Computed values

amorphous Al2O3 with 7.2×10¹⁴ OH/cm², reaction Mo(CO)6 → Mo(CO)5* + CO at a full inhibitor layer of trichloro(propyl)silane (bound by Si(nPr)Cl3 + H* → SiC3H7Cl2* + HCl; 2.7 per nm²), less one molecule per cell,, 1.11 nm² cell by ωB97M-V//r²SCAN+rVV10 (remark: not checked against measurements; one patch of a glass that a learned potential made; the slab has a lower form) -> reaction energy (from the separated reactants to the adsorbed products) -0.08 eV
bixbyite indium(III) oxide (Ia-3, No. 206), Mg–vacancy complex (Mg_In–V_In), charge 0, spin 1, on the In site with 6 O at a mean 2.18 Å and the In site with 6 O at a mean 2.19 Å, about C1 symmetry, nucleus: O with 1 O at 1.21 Å, 1.21 Å from the atom with the most spin by r²SCAN on HSE06 geometries (remark: in a test radical the isotropic part was over 25% off the all-electron value) -> isotropic ¹⁷O hyperfine coupling a -57.6 MHz, axial ¹⁷O hyperfine coupling b (A∥ = a + 2b) 42.7 MHz
pristine Cu(111), ordered monolayer of the thiol C11H24OS (R-SH → RS* + ½ H2, R = 11-hydroxyundecyl), 5.21 molecules per nm², 2 per cell by rev-vdW-DF2 (remark: not checked against measurements; without the metal adatoms that real thiolates bind) -> reaction energy per molecule (from the uncoated surface and the gas, negative if favourable) -2.12 eV, reaction energy per area (from the uncoated surface and the gas, negative if favourable) -11.1 eV/nm²
dissociation of adsorbed CH2N into adsorbed CH2 and an adsorbed N atom on Si-terminated MnP-type RhSi(011) (axes b < a < c) by harmonic transition-state theory on r²SCAN+rVV10//rev-vdW-DF2 (remark: the same calculation in rev-vdW-DF2 missed its lab check on barriers) -> log10 of the forward rate constant in s⁻¹ (200 °C) -9.5, log10 of the forward rate constant in s⁻¹ (300 °C) -5.8, log10 of the forward rate constant in s⁻¹ (400 °C) -3.2, log10 of the backward rate constant in s⁻¹ (300 °C, per site at unit coverages) 3.0
gas-phase reaction MoCp(CO)2(NO) → MoCp(CO)(NO) + CO by a collision-limit estimate on CCSD(T)//PBE0-D3(BJ) (remark: not checked against measurements; a ground state's spin is unsure) -> log10 of an upper bound on the high-pressure rate constant in s⁻¹ (200 °C) -4.4, log10 of an upper bound on the high-pressure rate constant in s⁻¹ (300 °C) -0.5, log10 of an upper bound on the high-pressure rate constant in s⁻¹ (400 °C) 2.3
bare Pt(111) surface, HfCl4 adsorbed on a full inhibitor layer of aniline (bound by aniline → aniline*; 1.8 per nm²), 1.67 nm² cell, gas at 10 Pa by transition-state theory on r²SCAN+rVV10 (remark: not checked against measurements; it binds more strongly between the inhibitors; rates may be too high at low temperature; with estimated vibrations) -> log10 of the equilibrium fractional coverage by the intact molecule, ignoring reactions (250 °C) -0.6
bare Mo(110) surface, reaction MoCl5 → MoCl4* + Cl* at a full inhibitor layer of methanesulfonic acid (bound by MeSO3H → CH3SO3* + ½ H2; 5.9 per nm²), less one molecule per cell,, 1.54 nm² cell, gas at 10 Pa by transition-state theory on rev-vdW-DF2//r²SCAN+rVV10 (remark: not checked against measurements; a higher saddle may lie on the way; an unconfirmed saddle; each molecule is taken to wait as the bound ion; the adsorbed precursor is ionized, so this holds only at about one per cell; the product can fall back, so it assumes a further step that takes 1 s; the reference layer relaxed to a lower form; with estimated vibrations) -> log10 of the net rate per site in s⁻¹, ignoring competing reactions (250 °C) -16.2, log10 of the net rate per site in s⁻¹, ignoring competing reactions (400 °C) -12.8, log10 of the net rate per site in s⁻¹, ignoring competing reactions (550 °C) -10.7
CaAuCd (Pnma, No. 62), r2SCAN structure, axes b < a < c by HSE06 + Boltzmann transport with a constant mean free path (remark: the same calculation in r2SCAN missed its lab check) -> apparent carrier density from the size of the mean Hall coefficient at 295 K 7.23 ×10²² cm⁻³, Hall mobility at 295 K per nm of mean free path 0.530 cm²/(V s)
phosphorus-doped oxide (PSG) with 1 P per 8 Si (Si32P4O74 cell), reaction Si-O + NH3 → Si-NH2 + H-O of one molecule with one Si-O bond, at one 1.61 Å bond picked as typical, with the attacked Si bonded to 4 O, and the leaving O to 2 Si at an angle of 156° to the bond, at the transition state by r²SCAN+rVV10 (remark: the glass is a bond-switching model; the attacked bond doesn't fully break; a higher saddle may lie on the way) -> Bader charge of the attacked Si 3.24 e, Bader charge of the leaving O -1.53 e, Bader charge of the molecule's N -1.59 e, Bader charge of the transferred H 0.56 e
otherwise bare InP(001)-(2×4) with surface heterodimers, reaction AsH3(g) + Cl* → AsH2* + HCl(g) (exchange with a surface group; the molecule's H atom bonds to the surface group's Cl atom, and the rest of the molecule stays on the surface) at a surface In atom, a neighbouring P bears H, 2.77 nm² cell by r²SCAN+rVV10 -> Bader charge of the reacting In atom at the transition state 0.54 e, Bader charge of the reacting Cl atom at the transition state -0.48 e, Bader charge of the reacting As atom at the transition state 0.20 e, Bader charge of the reacting H atom at the transition state 0.31 e
amorphous phase of In-Ga-Zn-O with 1:3:2 cation stoichiometry, Ga atom (neighbours O at 1.85, 1.86, 1.86 and 1.91 Å; nearest metal In at 3.12 Å; 4.57 Å from the defect) at an O vacancy (charge +1; the missing O was bonded to 2 In and 2 Zn; nearest metals In at 2.0 Å, Zn at 2.1 Å, Zn at 2.3 Å, In at 2.8 Å and Zn at 3.2 Å) by LAK on r²SCAN geometries (remark: a learned potential made the glass; this form is never the stable one in HSE06) -> net s spin on the atom (in its PAW sphere) 0.007 electrons, net p spin on the atom (in its PAW sphere) 0.007 electrons, net d spin on the atom (in its PAW sphere) 0.001 electrons
diamond cubic silicon, Zn–Zn complex (Zn_Si–Zn_Si), charge -1, spin 1/2, about C2h symmetry, nucleus: Si with 3 Si at 2.33 to 2.36 Å and 1 Zn at 2.38 Å, with the most spin, mean of 4 alike by HSE06 (remark: probably depends on the cell's size; the isotropic part lacks core polarization) -> principal ²⁹Si hyperfine value (smallest in size) -23.1 MHz, principal ²⁹Si hyperfine value (middle in size) -23.6 MHz, principal ²⁹Si hyperfine value (largest in size) -63.7 MHz
gas-phase reaction Sn(OiPr)2 → Sn(OiPr) + OiPr by a collision-limit estimate on ωB97M-V//PBE0-D3(BJ) (remark: not checked against measurements) -> log10 of an upper bound on the high-pressure rate constant in s⁻¹ (200 °C) -18.8, log10 of an upper bound on the high-pressure rate constant in s⁻¹ (300 °C) -12.0, log10 of an upper bound on the high-pressure rate constant in s⁻¹ (400 °C) -7.3
amorphous indium zinc oxide with an atomic In:Zn ratio of 2:1, Zn atom (bonded to 4 O; 3.33 Å from the defect) at an O vacancy (charge 0; the missing O was bonded to 2 In and 2 Zn; nearest metals In at 1.7 Å, Zn at 2.2 Å, In at 2.4 Å, Zn at 2.6 Å and Zn at 3.3 Å) by r2SCAN (remark: such values missed their lab check; a learned potential made the glass) -> quadrupole coupling C_Q of ⁶⁷Zn 21.3 MHz, field-gradient asymmetry η 0.76
gas-phase reaction [In(vinyl)Cl2]2 → 2 In(vinyl)Cl2 by a collision-limit estimate on ωB97M-V//PBE0-D3(BJ) (remark: not checked against measurements) -> log10 of an upper bound on the high-pressure rate constant in s⁻¹ (200 °C) 5.0, log10 of an upper bound on the high-pressure rate constant in s⁻¹ (300 °C) 7.4, log10 of an upper bound on the high-pressure rate constant in s⁻¹ (400 °C) 9.2
YPtAl (Pnma), r2SCAN structure, axes b < a < c by r2SCAN -> ballistic conductance per area (across the (001) plane) 0.314 ×10¹⁵ S/m², ballistic conductance per area (across the (100) plane) 0.399 ×10¹⁵ S/m², ballistic conductance per area (across the (010) plane) 0.418 ×10¹⁵ S/m², ballistic conductance per area (across the (110) plane) 0.431 ×10¹⁵ S/m², ballistic conductance per area (across the (101) plane) 0.392 ×10¹⁵ S/m², ballistic conductance per area (across the (011) plane) 0.400 ×10¹⁵ S/m²
germanium-doped Hf0.5Zr0.5O2, monoclinic P21/c polymorph, 25% cation-site doping, stress-free, one quasi-random Hf12Zr12Ge8O64 cell by r²SCAN+rVV10 (remark: not checked against measurements; the monoclinic phase is strongly distorted) -> mean optical permittivity 4.63
reaction CoCl(CO)(g) + e⁻ → Co(CO)⁺(g) + Cl(g) + 2e⁻ by r²SCAN-D4//ωB97X-D3(BJ) (remark: not checked against measurements) -> thermochemical threshold energy at 0 K 11.97 eV
rutile TiO2 with 2 Y_Ti and 1 V_O per 8-f.u. cell, lowest arrangement found, (001) film at 0% biaxial strain, space group Imm2, the ideal rutile cell's axes a ≤ b by PBEsol (remark: not checked against measurements) -> lattice constant a 4.757 Å, lattice constant b 4.757 Å, lattice constant c 3.126 Å, volume per formula unit 35.16 Å³, largest deviation of a cell angle from 90° 6.3 degrees
gas-phase reaction GaBr2 → GaBr + Br by a collision-limit estimate on CCSD(T)//PBE0-D3(BJ) (remark: not checked against measurements) -> log10 of an upper bound on the high-pressure rate constant in s⁻¹ (200 °C) 0.1, log10 of an upper bound on the high-pressure rate constant in s⁻¹ (300 °C) 2.7, log10 of an upper bound on the high-pressure rate constant in s⁻¹ (400 °C) 4.6
Ru(EtCp)2 adsorbed on Ru/Si-terminated CsCl-type RuSi(110) by r²SCAN+rVV10//rev-vdW-DF2 (remark: the same calculation in rev-vdW-DF2 missed its lab check) -> adsorption energy (negative if bound) -1.07 eV, formation energy (against Ru(s), CH4(g) and H2(g)) 14.78 eV
cubic gallium phosphide, gallium–phosphorus divacancy (V_Ga–V_P), charge -3, spin 1/2, about Cs symmetry, nucleus: P with 4 Ga at 2.35 to 2.41 Å, 2.41 Å from the atom with the most spin by DD-PBE0 on HSE06 geometries -> net spin on the atom (in its Voronoi cell) 0.059 electrons
hydroxylated m-ZrO2(-111) slab carrying 4.5 bridging OH per nm², reaction [C4H10O3P]H* + HfCl4 → [C4H10O3P]HfCl3* + HCl at a full inhibitor layer of butylphosphonic acid (bound by BuPO3H2 + OH* → PC4H10O3* + H2O; 4.5 per nm²), less one molecule per cell,, 1.33 nm² cell by r²SCAN+rVV10 (remark: not checked against measurements; a chelated product may be lower; the reference layer relaxed to a lower form) -> reaction energy (from the separated reactants to the separated products) -0.87 eV
Si dangling bond with three C neighbors and an added F atom near the polar 4H-SiC/SiO2 interface in model 2, 0.8 Å into the 4H-SiC from interface 1, the Si face, (0001), of 4H-SiC against SiO2 by r2SCAN (remark: one site in one model; the site was built around H, so may be tight; a lower structure may be missing; not checked against measurements) -> passivation reaction energy (negative if exothermic) exchanging atoms with F2 molecules (Fermi level at mid-gap of 4H-SiC) -5.36 eV, passivation reaction energy (negative if exothermic) from HF, releasing 1/2 H2 (Fermi level at mid-gap of 4H-SiC) -2.55 eV
bare NiSi(010), in the setting Pnma, whose b is the shortest axis, Mg atom (bonded to 5 C, and to 2 Ni and Si of the surface) of intact adsorbed MgCp2, coverage 0.89 per nm² by r²SCAN+rVV10 (remark: the thin slab distorts; the surface is metastable, as it has a lower form; partly dissociated, with a bond stretched by over 18%; at best metastable, as a reacted form is lower) -> shortest bond length Mg-C 2.35 Å, longest bond length Mg-C 2.39 Å, shortest bond length Mg-Ni (to the surface) 2.65 Å, longest bond length Mg-Ni (to the surface) 2.85 Å, bond length Mg-Si (to the surface) 2.88 Å, height above the adsorbate-free surface's top heavy atom 2.3 Å
a single Mo adatom on Ru(0001) with Cr in a quarter of its top layer by r²SCAN+rVV10 (remark: this method missed its lab check on metal adatoms; the added element's arrangement is assumed) -> adsorption energy from the free atom (negative if bound) -5.155 eV
SiO2 on Si(001) (model 2), Si dangling bond (backed by three Si, a centre of the Pb family) near the interface, 1.2 Å into the Si from interface 2, total charge 0, reaction: Si-H + H′2 → Si-H′ + HH′ by HISS (remark: one path at one site in one model; the reactants have a lower arrangement; the same calculation in HSE06 missed its lab check) -> energy of the initial state relative to the neutral passivated site alone and H2 in the gas 0.43 eV
chlorine substituting for oxygen in amorphous indium gallium oxide with In:Ga = 3:1, charge +1, as a chloride ion, with Cl bonded to Ga at 2.23 Å, In at 2.46 Å, Ga at 2.56 Å by r2SCAN (remark: a learned potential made the glass) -> highest harmonic wavenumber of the defect's atoms, with the host held 352 cm-1, Bader charge of that Cl -0.62 e
gaseous Hacnac, name: 4-methylamino-3-penten-2-one by ωB97M-V//ωB97X-D3(BJ) -> change in the cation's energy on relaxing from the neutral's geometry -0.19 eV
SiOCH, modeled as methylated amorphous SiO2 with 2.8 Si-CH3 and 1.4 OH per nm², reaction [C2H3O2]* + MoO2Cl2 → Cl* + [C2H3O2]MoO2Cl at a full inhibitor layer of acetic acid (bound by AcOH + OH* → C2H3O2* + H2O; 0.7 per nm²), 1.45 nm² cell by HSE06-D3(BJ)//r²SCAN+rVV10 (remark: not checked against measurements; an unconfirmed saddle; one patch of a glass that a learned potential made; the slab may have a lower form) -> transition-state energy (relative to the separated reactants) 0.79 eV, activation barrier (from the adsorbed state) 1.44 eV
Li2PdGa (F-43m, No. 216) by PBEsol -> lattice constant a 6.011 Å
gallium(III) oxide (C2/m, No. 12), β-gallia-type structure, axes b < c < a, β = 104°, in tension along [101], other stresses relaxed by RPBE -> true tensile stress (at 8.8% tensile strain) 7.11 GPa, true tensile stress (at 9.1% tensile strain) 7.03 GPa, true tensile stress (at 9.4% tensile strain) 6.79 GPa, true tensile stress (at 10% tensile strain) 6.03 GPa